- Cu2Ag2Al3 (space group #1): GGA-PBEsol cell volume per atom 14.5 Å3/atom